According to PBEsol on HSE06 geometries, Cr_Ga in alpha-gallium nitride (charge 0, spin 3/2, about C1 symmetry, nucleus: Ga with 4 N at 1.94 to 1.95 Å, 3.21 Å from the atom with the most spin) has a CQ(⁶⁹Ga) of -2.32 MHz and an atomic spin population (Voronoi partitioning) of 0.018 electrons.